Calculated properties

1. 2H-aluminium nitride, substitutional gold impurity at the aluminum site, charge 0, spin 1, about C1 symmetry, nucleus: Al with 4 N at 1.88 to 1.90 Å, 3.12 Å from the atom with the most spin: r2SCAN on HSE06 geometries (remark: the isotropic part lacks core polarization) isotropic ²⁷Al hyperfine coupling a -7.02 MHz, axial ²⁷Al hyperfine coupling b (A∥ = a + 2b) 0.26 MHz